crystal  system  functional  remark  m$_{Hirshfeld}$(Na) [μ_B]  net spin magnetization [μ_B]
single Na atom on freestanding 1T-TiS$_{2}$ monolayer with two S vacancies at nearest sites on opposite faces  where the atom settles on the sheet  r²SCAN+rVV10  the spin state depends on the k-mesh  0.01  4.99